Simulation summary

With one-shot HSE06 on r2SCAN+rVV10 orbitals and geometries, we obtain for a T-phase (P42/nmc) HfO2 (101) film with 6 layers of metal ions and vacuum on both sides (indexed using lattice constants 3.6 × 3.6 × 5.2 Å, uncoated, 1 V_O and 2 Hf-site Sm per lateral cell of 45 Å², dopants confined to the outermost cation plane) (remark: not checked against measurements; the doped film is only metastable) a solution energy (taking up bixbyite Sm2O3 and giving off monoclinic HfO2) of -1.057 eV per Sm.